Simulation summary

We ran DFT (r2SCAN) on Ta5Si3 on Si(111), with segregated Pt and found that its areal energy density of the interface is 0.97 J/m^2.
We ran r2SCAN with HSE06 band edges on HfSi deposited on Ga2AsP(110) (remark: this method failed a lab check: a barrier's change between two contacts on one III–V crystal; this method failed a lab check: a barrier's change between two nitrides or other such compounds on Si or Ge) and found that its electron barrier height is 0.96 eV and its hole barrier height is 0.85 eV.
We ran HSE06 + spin-orbit coupling on GaP0.9375As0.0625/GaP0.5As0.5, strained to GaP0.5As0.5 (001) and found that its conduction band lineup (GaP0.5As0.5 measured from GaP0.9375As0.0625) is 0.241 eV, its valence band lineup (GaP0.9375As0.0625 measured from GaP0.5As0.5) is -0.159 eV, its computed band gap of GaP0.9375As0.0625 is 1.922 eV and its computed band gap of GaP0.5As0.5 is 2.005 eV.
We ran DFT (r2SCAN) on a crystalline Pt3Mo gate electrode on HfO2, with 7 O/nm² at the interface (remark: a learned potential made the glass) and found that its workfunction of the detached gate metal is 6.186 eV and its work of adhesion Wad for rigid separation is 2.782 J/m^2.
When Fddd TiGe2(010) on C2/c SnNb2O6(001) is calculated with r2SCAN+rVV10 (remark: this method failed a lab check: work of separation), the work of interfacial separation is 1.05 J/m^2.
When Pr2O2S(01-11)/Cu2ZnSiS4(110) is calculated with r2SCAN+rVV10, the work of interfacial separation is 0.67 J/m^2, the shortest nearest-neighbor distance across the interface is 1.95 Å and the interface dipole (ID) is -1.15 eV.
When TaNi2(001)/B4C(010) is calculated with r2SCAN+rVV10 (remark: this method failed a lab check: work of separation), the work of interfacial separation is 4.42 J/m^2.
We ran r2SCAN+rVV10 with HSE06 band edges on AlAs(110) deposited on trigonal GeO2(10-10) and found that its valence band lineup (AlAs measured from GeO2) is 2.96 eV and its conduction band lineup (AlAs measured from GeO2) is -0.49 eV.
When a largely disordered Mg gate electrode on HfSiO4, with 7 O/nm² at the interface is calculated with DFT (r2SCAN) (remark: a learned potential made the glass; this method failed its lab check), the gate electrode EWF is 3.836 eV.
We ran r2SCAN+rVV10 on Cd(0001)/rock salt-type VC(001) and found that its work of separation (WoS) is 1.03 J/m^2, its Wad (capped at 2γ_metal) is 0.92 J/m^2, its θc is 0 ° and its interfacial separation is 2.65 Å.
We ran r2SCAN+rVV10 with HSE06 band edges on Ir(111)/TiO2(101) (anatase type) and found that its electron barrier height is 0.48 eV.
We ran r2SCAN with HSE06 band edges on FeSn deposited on AlGaAs2(110) (remark: this method failed its lab check) and found that its electron barrier height is 0.86 eV and its hole barrier height is 0.88 eV.